DFT results

Boltzmann equation in PET-MAD, on a structure that the potential relaxed and DFT didn't run on GaLaSbO in R-3m, temperature: 300 finished: average κ_L at 300 K (MLIP, BTE) = 5.97 W/mK, lattice contribution to the thermal conductivity at 300 K, maximum over all directions (Boltzmann transport, machine-learnt potential) = 6.33 W/mK, Boltzmann-transport lattice thermal conductivity κ_l along the poorest-conducting direction at 300 K from a machine-learned force field = 5.24 W/mK, κ_L anisotropy (max/min) at 300 K from the phonon BTE with an ML potential = 1.21, MLIP-BTE average κ_lat at 300 K with no isotope scattering = 5.99 W/mK, mean relative phonon linewidth at 300 K (BTE, machine-learning potential) = 1.96 %
HSE06 hybrid DFT run on Ge₁₃Se₃ in Pmma finished: magnetic moment per atom = 0.00 μB per atom
r2SCAN meta-GGA run on Mg₂₃La₆Si in Fm-3m finished: magnetic moment per atom = 0.00 μB per atom
r2SCAN meta-GGA run on Au₄Ag₃Pd₅ in P-4m2 finished: magnetic moment per atom = 0.00 μB per atom
r²SCAN+U run on Rh₂CoNaO₅ in Cmcm finished: magnetic moment per atom = 0.11 μB per atom
r²SCAN+rVV10 run on CdPbSiSe₄ in Fdd2, temperature: 300 finished: phonon thermal conductivity κ_ph in the direction where it is highest, from the Boltzmann equation with r2SCAN at 300 K = 0.52 W/mK, mean κ_lat at 300 K with no phonon–isotope scattering (r2SCAN phonon BTE) = 0.44 W/mK, four-phonon scattering fraction for heat-carrying modes at 300 K from the Boltzmann transport equation with r2SCAN = 14.3 %, MFP below which phonons contribute 50% of κ_lat at 300 K (r²SCAN, BTE) = 41.4 nm, lattice contribution to the thermal conductivity along a at 300 K (Boltzmann transport, r2SCAN functional) = 0.41 W/mK, κ_lat,b (300 K, BTE, r2SCAN) = 0.40 W/mK
r²SCAN+U+rVV10 run on Ni₃Be₂O₈ in R-3m finished: closest approach in energy of the next band to the lowest conduction band in the vicinity of the CBM = 0.26 eV, effective electron mass m_n* in the direction of lowest mass = 0.80 m0, heaviest principal electron mass = 1.27 m0, magnitude of the exchange splitting of the conduction band edge = 0.00 eV, energy separation to the next conduction band at the CBM = 0.27 eV, closest approach in energy of the top valence band to the next lower band around the VBM = 0.00 eV
HSE06 hybrid DFT run on In₂BaP₂ in P6₃/mmc, carriers: electrons finished: HSE06 minimum same-k energy spacing from the lowest conduction band to the next near the conduction band minimum (up to 5 eV) = 0.01 eV
r2SCAN meta-GGA run on Ca₂Te₂O₇ in Fd-3m finished: magnetic moment per atom = 0.00 μB per atom
r2SCAN meta-GGA run on FeSc₂C₂ in I4/mmm finished: modulus of rigidity = 85 GPa, tensile modulus = 211 GPa
r²SCAN+rVV10 run on CdNa₂Br₄ in Pbam finished: average volume per atom = 27.2 Å³/atom
r²SCAN+rVV10 run on AgI (silver monoiodide) in F-43m, element: Ag finished: lowest phonon frequency among zone-center optical and cell-doubling modes (dispersion-corrected r2SCAN) = 13 cm⁻¹
an optimally tuned hybrid (PBE-based) run on W2Si3O12 in C2/c finished: tuned short-range Hartree–Fock exchange fraction = 24.3 %, spread of the Wannier function used for tuning = 1.06 Å²
r2SCAN meta-GGA run on Al₄Mg₂Ca₃Si₄P₂ in C2/m finished: calculated energy gap = 0.00 eV
r²SCAN+rVV10 run on CuSrPH in P4/nmm finished: magnetic moment per atom = 0.00 μB per atom
r2SCAN meta-GGA run on Sn₃Sc₂TeO₁₂ in Cmmm, temperature: 300 finished: phonon thermal conductivity κ_ph in the direction where it is highest, from the Boltzmann equation with r2SCAN at 300 K = 26.45 W/mK, mean κ_lat at 300 K with no phonon–isotope scattering (r2SCAN phonon BTE) = 23.13 W/mK, four-phonon scattering fraction for heat-carrying modes at 300 K from the Boltzmann transport equation with r2SCAN = 2.9 %, MFP below which phonons contribute 50% of κ_lat at 300 K (r²SCAN, BTE) = 90.3 nm, lattice contribution to the thermal conductivity along a at 300 K (Boltzmann transport, r2SCAN functional) = 23.29 W/mK, κ_lat,b (300 K, BTE, r2SCAN) = 17.82 W/mK
r²SCAN+U+rVV10 run on MoNbO₂F₆ in C2 finished: B_0 = 50 GPa
r²SCAN+rVV10 run on SnHgAg₂Te₄ in I-4 finished: formation enthalpy = -0.14 eV/atom
Meep, on r²SCAN with the gap of HSE06 run on PdSiSe in Pca2₁ finished: extinction ratio of the wire-grid polariser at a wavelength of 248 nm = 23.6 dB, optical transmission through the wire-grid polarizer (WGP) at 248 nm = 45 %
r²SCAN's bands fitted to HSE06's (with spin-orbit coupling) run on GaKSb₄ in Pnma, temperature: 600, bands: hse06, carriers: electrons, doping: 19 finished: band gap used in the calculation (HSE06 with spin-orbit coupling) = 0.71 eV
harmonic phonons (r²SCAN+U, with PBEsol+U's Born charges) run on Mn₂SrO₃ in Immm, element: O finished: lowest ω_opt(Γ) (r2SCAN+U, < 0 if imaginary) = 94 cm⁻¹, r2SCAN+U wavenumber of the highest optical mode at Γ excluding the non-analytical term = 556 cm⁻¹, r2SCAN+U frequency of the lowest cell-doubling zone-boundary phonon (imaginary modes listed as negative) = 60 cm⁻¹, largest imaginary phonon frequency (r2SCAN+U, reported as negative, 0 if none) = 0 cm⁻¹, phonon ω_max (r2SCAN+U) = 620 cm⁻¹, centroid of the r2SCAN+U phonon DOS = 262 cm⁻¹
HSE06 hybrid DFT run on VThN₃ in R3c finished: calculated energy gap = 2.01 eV
r2SCAN meta-GGA run on RhTc₈Ge(011) surface in Amm2 finished: E_surf = 2.61 J m-2
r2SCAN meta-GGA run on KNbMo2Si6N12 in P63/mcm finished: B_0 = 113 GPa
HSE06 hybrid DFT run on ullmannite-type IrSbS finished: magnetic moment per atom = 0.00 μB per atom
r2SCAN meta-GGA run on WBi₄O₈Te in Pnc2 finished: magnetic moment per atom = 0.00 μB per atom
r2SCAN meta-GGA run on Ti₅Mg₃N₈ in R-3m finished: modulus of rigidity = 190 GPa, tensile modulus = 451 GPa
r²SCAN+rVV10 run on Re₂B in P6₃/mmc finished: theoretical density = 17.83 g/cm³, energy above the convex hull of competing phases = 50 meV/atom, atomization energy per atom = 7.51 eV/atom, DOS at E_F = 0.52 per eV per atom
r²SCAN+U run on TiMn₂O₆ in C2/m finished: max. atomic moment = 2.66 Bohr magnetons, magnetisation μ_0M = 0.00 T, min(E_non-FM) − E_FM = -3 meV per magnetic atom
r2SCAN meta-GGA run on Zn₄Li₂O₅ in I-4 finished: average volume per atom = 10.8 Å³/atom
AMSET without the carriers' screening of phonons (r²SCAN's bands fitted to HSE06's, with spin-orbit coupling) run on GaAgTeS in Pna2₁, temperature: 900, bands: hse06, carriers: electrons, doping: 19 finished: fraction of electron scattering due to polar phonons in the pure crystal at 900 K = 91 %, inverse electron lifetime due to polar phonons in the impurity-free crystal at 900 K = 78.8 per ps, AMSET thermopower at n = 10¹⁹ cm⁻³ and T = 900 K = -203 μV/K
G0W0 with spin-orbit coupling run on Ta₃HfLaCa₃O₁₄ in R-3m finished: calculated energy gap = 4.87 eV